DFT results

According to GGA-PBEsol, diffusion of manganese atoms through the body-centred cubic molybdenum lattice (remark: the same calculation in r2SCAN missed its lab check) has a migration barrier of the pair of substitutional Mn and a vacancy on Mo sites of 1.07 eV.